- Zn2Co2La3 (#12), (20-1)-oriented surface, terminated by half a layer of La, with LaZn beneath: r²SCAN outer atoms move out from slab middle (La) -0.40 Å
- Sr2CrN3 (P-1), (010) surface, ending in Sr over N: r²SCAN (remark: The ionisation energy lies outside the usual range, so it may be wrong) outer atoms move out from slab middle (Sr) -0.21 Å
- Ga2SrB2O7 (#63), (111)-oriented surface, terminated by half a layer of O, with GaB, O, half a layer of O and O beneath: r²SCAN outer atoms move out from slab middle (O) 0.31 Å
- beta-MgSO4, (100)-oriented surface, O-terminated, with S and 3 O beneath: r²SCAN outer atoms move out from slab middle (O) -0.02 Å
- Ga3Y5 (#130), (001)-oriented surface, Ga-terminated, with 4 Y beneath: r²SCAN outer atoms move out from slab middle (Ga) -0.48 Å
- Lu2BaO4 (#62), (100)-oriented surface, terminated by half a layer of Ba, with O beneath: r²SCAN outer atoms move out from slab middle (Ba) -0.07 Å
- BiNb5 (#65), (130)-oriented surface, terminated by half a layer of Nb, with Nb and Nb2Bi beneath: r²SCAN outer atoms move out from slab middle (Nb) -0.18 Å
- rock salt VN, (111)-oriented surface, terminated by half a layer of V, with N beneath: r²SCAN outer atoms move out from slab middle (V) -0.40 Å
- SnGa2CdAs4 (#121), (110)-oriented surface, terminated by half a layer of Ga2As2, with CdSnAs2 beneath: r2SCAN+rVV10 outer atoms move out from slab middle (Ga) -0.91 Å, outer atoms move out from slab middle (As) -0.35 Å
- InZnGd (#194), (10-12)-oriented surface, ZnIn-terminated, with 2 Gd beneath: r²SCAN outer atoms move out from slab middle (Zn) -0.41 Å, outer atoms move out from slab middle (In) -0.12 Å
- IrSb2 (P21/c), (100) surface, ending in Sb over Ir: r²SCAN outer atoms move out from slab middle (Sb) -0.01 Å
- Cu4Ti2Sc (#139), (110)-oriented surface, Cu4Ti2Sc-terminated, with Cu4Ti2Sc beneath: r²SCAN outer atoms move out from slab middle (Sc) 0.28 Å, outer atoms move out from slab middle (Ti) -0.21 Å, outer atoms move out from slab middle (Cu) -0.07 Å
- Zr2HfC3 (#12), (010)-oriented surface, HfZrC2-terminated, with Zr2C2 beneath: r²SCAN outer atoms move out from slab middle (Zr) -0.12 Å, outer atoms move out from slab middle (Hf) -0.17 Å, outer atoms move out from slab middle (C) -0.08 Å
- Mn2Ti (#194), (10-10)-oriented surface, Mn-terminated, with 2 Ti beneath: r²SCAN outer atoms move out from slab middle (Mn) 0.16 Å
- BaF4 (#11), (011)-oriented surface, terminated by half a layer of F, with half a layer of F and F beneath: r²SCAN outer atoms move out from slab middle (F) 0.26 Å
- wolframite-type MoNiO4 (#13), (111)-oriented surface, O-terminated, with O and O beneath: r2SCAN+U outer atoms move out from slab middle (O) -0.48 Å
- BiNbTi2 (#123), (100)-oriented surface, terminated by half a layer of Ti, with NbBi beneath: r²SCAN outer atoms move out from slab middle (Ti) -0.31 Å
- Al2ZnSe2S2 (#5), (001)-oriented surface, terminated by half a layer of AlSe2, with ZnAlS2 beneath: r²SCAN outer atoms move out from slab middle (Al) -0.41 Å
- Ni4SrBaGe2 (#187), (0001)-oriented surface, terminated by half a layer of Ba, with Ni beneath: r²SCAN outer atoms move out from slab middle (Ba) -0.34 Å
- Al10Au5Gd2Si2 (#139), (105)-oriented surface, Gd-terminated, with Al beneath: r²SCAN outer atoms move out from slab middle (Gd) -0.43 Å
- β-NiC2O4, (011)-oriented surface, O-terminated, with O and C beneath: r2SCAN+U outer atoms move out from slab middle (O) -0.05 Å
- AlMg4 (#71), (110)-oriented surface, AlMg4-terminated, with AlMg4 beneath: r²SCAN outer atoms move out from slab middle (Mg) 0.06 Å, outer atoms move out from slab middle (Al) -0.19 Å
- CdY2Ge2 (#127), (100)-oriented surface, terminated by half a layer of Cd, with Ge beneath: r²SCAN outer atoms move out from slab middle (Cd) -0.10 Å
- VOF3 (#14), (001)-oriented surface, F-terminated, with O beneath: r2SCAN+rVV10 outer atoms move out from slab middle (F) 0.58 Å
- TiTe4 (P4/mcc), (100) surface, ending in Te over Te and Ti: r2SCAN+rVV10 outer atoms move out from slab middle (Te) -0.22 Å
- B2 ScIr (Pm-3m), (110) surface, ending in ScIr over ScIr: r²SCAN outer atoms move out from slab middle (Sc) 0.08 Å, outer atoms move out from slab middle (Ir) -0.15 Å
- Bi2Au2Ca3 (#65), (111)-oriented surface, Au-terminated, with Ca beneath: r2SCAN+rVV10 outer atoms move out from slab middle (Au) -0.24 Å
- C6H6Cl2FeN2S2 (C2/c), (100) surface, ending in H over C: r2SCAN+rVV10 outer atoms move out from slab middle (H) 0.04 Å
- Sc2Y (#12), (100)-oriented surface, Y-terminated, with Sc beneath: r²SCAN outer atoms move out from slab middle (Y) -0.02 Å
- CoCs3Cl5 (#140), (101)-oriented surface, terminated by half a layer of Cl, with Cl and Cs beneath: r2SCAN+U+rVV10 outer atoms move out from slab middle (Cl) -0.19 Å
- cubic Laves phase Al2Y, (100)-oriented surface, terminated by half a layer of Y, with 2 Al beneath: r²SCAN outer atoms move out from slab middle (Y) -0.07 Å
- MnRb3H5 (#140), (100)-oriented surface, Rb-terminated, with 2 H beneath: r²SCAN outer atoms move out from slab middle (Rb) -0.10 Å